r2SCAN run on Na5Sn2 (R-3m, no. 166) finished: unscreened Drude plasma energy = 2.85 eV, smallest eigenvalue of the unscreened plasma frequency tensor = 2.35 eV, lowest plasmon frequency = 9.74 eV, absorptance averaged over the solar spectrum in the opaque limit = 55 %, light transmittance τv of a 10 nm layer = 24 %, spectral extent of optical hyperbolicity = 0.00 eV
r2SCAN run on LuRh4B4 (I41/acd, no. 142) finished: unscreened Drude plasma energy = 2.35 eV, smallest eigenvalue of the unscreened plasma frequency tensor = 2.25 eV, lowest plasmon frequency = 21.51 eV, absorptance averaged over the solar spectrum in the opaque limit = 44 %, light transmittance τv of a 10 nm layer = 21 %, spectral extent of optical hyperbolicity = 0.00 eV
r2SCAN run on Ni9IrZn2 (P4/mmm, no. 123) finished: unscreened Drude plasma energy = 4.65 eV, smallest eigenvalue of the unscreened plasma frequency tensor = 4.04 eV, plasmonic FOM (−Re ε/Im ε) at 633 nm = 0.58, absorptance averaged over the solar spectrum in the opaque limit = 29 %, light transmittance τv of a 10 nm layer = 20 %, spectral extent of optical hyperbolicity = 0.00 eV
r2SCAN run on La2Ni2In3 (C2/m) finished: unscreened Drude plasma energy = 3.42 eV, smallest eigenvalue of the unscreened plasma frequency tensor = 3.19 eV, lowest plasmon frequency = 12.08 eV, plasmonic FOM (−Re ε/Im ε) at 633 nm = 0.20, absorptance averaged over the solar spectrum in the opaque limit = 41 %, light transmittance τv of a 10 nm layer = 25 %
r2SCAN run on Y2Zn16In (R3m, no. 160) finished: unscreened Drude plasma energy = 4.42 eV, smallest eigenvalue of the unscreened plasma frequency tensor = 4.24 eV, lowest plasmon frequency = 12.78 eV, absorptance averaged over the solar spectrum in the opaque limit = 35 %, light transmittance τv of a 10 nm layer = 11 %, spectral extent of optical hyperbolicity = 0.00 eV
r2SCAN run on MgRh2ZnGa2 (P-3m1) finished: unscreened Drude plasma energy = 6.27 eV, smallest eigenvalue of the unscreened plasma frequency tensor = 5.65 eV, lowest plasmon frequency = 17.43 eV, plasmonic FOM (−Re ε/Im ε) at 633 nm = 0.13, absorptance averaged over the solar spectrum in the opaque limit = 38 %, light transmittance τv of a 10 nm layer = 35 %
r2SCAN run on Sc6GaAs2Se3 (C2/m, no. 12) finished: unscreened Drude plasma energy = 3.08 eV, smallest eigenvalue of the unscreened plasma frequency tensor = 2.85 eV, lowest plasmon frequency = 17.72 eV, absorptance averaged over the solar spectrum in the opaque limit = 58 %, light transmittance τv of a 10 nm layer = 44 %, spectral extent of optical hyperbolicity = 0.00 eV
r2SCAN run on Y2MgRh4As3 (P-4m2, no. 115) finished: unscreened Drude plasma energy = 3.20 eV, smallest eigenvalue of the unscreened plasma frequency tensor = 3.13 eV, lowest plasmon frequency = 18.04 eV, absorptance averaged over the solar spectrum in the opaque limit = 47 %, light transmittance τv of a 10 nm layer = 30 %, spectral extent of optical hyperbolicity = 0.00 eV
r2SCAN run on Ca2LaMg2In2 (R-3m, no. 166) finished: unscreened Drude plasma energy = 2.44 eV, smallest eigenvalue of the unscreened plasma frequency tensor = 2.08 eV, lowest plasmon frequency = 10.74 eV, absorptance averaged over the solar spectrum in the opaque limit = 47 %, light transmittance τv of a 10 nm layer = 28 %, spectral extent of optical hyperbolicity = 0.00 eV
r²SCAN+rVV10 run on Ba2USe2S2 (I4/mmm, no. 139) finished: unscreened Drude plasma energy = 1.33 eV, smallest eigenvalue of the unscreened plasma frequency tensor = 0.27 eV, lowest plasmon frequency = 0.67 eV, spectral width of the transmission window above the plasmon = 0.12 eV, absorptance averaged over the solar spectrum in the opaque limit = 80 %, light transmittance τv of a 10 nm layer = 81 %
r2SCAN run on CaV2Ir2 (I4/mmm, no. 139) finished: unscreened Drude plasma energy = 2.62 eV, lowest plasmon frequency = 12.80 eV, absorptance averaged over the solar spectrum in the opaque limit = 48 %, light transmittance τv of a 10 nm layer = 27 %, spectral extent of optical hyperbolicity = 0.00 eV, mean imaginary dielectric constant ε₂ due to interband transitions at wavelengths of 800 to 2500 nm = 38
r2SCAN run on IrPd2Sb6 (P-31m, no. 162) finished: unscreened Drude plasma energy = 3.53 eV, smallest eigenvalue of the unscreened plasma frequency tensor = 3.30 eV, lowest plasmon frequency = 16.20 eV, absorptance averaged over the solar spectrum in the opaque limit = 41 %, light transmittance τv of a 10 nm layer = 13 %, spectral extent of optical hyperbolicity = 0.00 eV